Te adatom on a freestanding GaTe monolayer
functional: HSE
remark: such sites, shapes and spins missed their lab check
total spin magnetization for charge state +1: 1 μB
total spin magnetization for charge state 0: 0.0 μB
total spin magnetization for charge state -1: 1 μB
total spin magnetization for charge state -2: 0.0 μB